Al3As4In (space group #215), vanadium atom occupying an In lattice site, in the growth that favours it most | r²SCAN with HSE06 band edges | E_form (EF at midgap): 1.27 eV